Simulation summary

Compound & System & Method & Remark & Result \\
\hline
O interstitial at the Σ3 [1-10](111) symmetrical tilt boundary of bcc W & 1 O atom per 0.17 nm² of GB, loaded normal to the GB at 0 K, lateral dimensions fixed, 30-site bicrystal, minimum width 4.5 Å, GB spacing 14 Å, strain relative to the clean bicrystal length, tension positive & r2SCAN & not fully relaxed & normal stress at 12% elongation 12.3 GPa \\
fcc Cu (perfect crystal) & tension normal to (771) at 0 K, lateral lattice fixed, no shear, smallest cell so no slip is possible, tensile stress positive & PBEsol & - & normal stress at 18% elongation 20.9 GPa; normal stress at 21% elongation 21.8 GPa; normal stress at 24% elongation 22.4 GPa; normal stress at 27% elongation 22.7 GPa; normal stress at 30% elongation 22.9 GPa; normal stress at 33% elongation 23.0 GPa \\
substitutional Ga at the Σ9 (221)[1-10] symmetric tilt grain boundary of fcc Ag & 1 Ga atom per 0.51 nm² of GB, loaded normal to the GB at 0 K, lateral dimensions fixed, 80-site bicrystal, minimum width 5.8 Å, GB spacing 14 Å, strain relative to the clean bicrystal length, tension positive & r2SCAN & - & normal stress at 0% elongation 0.9 GPa; normal stress at 3% elongation 3.8 GPa; normal stress at 6% elongation 5.9 GPa; normal stress at 9% elongation 7.4 GPa \\
perfect crystal of hcp Ru & tension normal to (30-31) at 0 K, lateral lattice fixed, no shear, smallest cell so no slip is possible, tensile stress positive & PBEsol & - & normal stress at 30% elongation 45.2 GPa \\
the Σ3 (111)[1-10] symmetric tilt grain boundary in L12 Al3Sc & pulled along its normal at 0 K with the lateral lattice held, 40-site bicrystal 5.8 Å across at its narrowest with boundaries 12 Å apart, 450 eV cutoff, strain counted from the clean bicrystal's length, tension positive & PBEsol & not fully relaxed & normal stress at 21% elongation 9.3 GPa \\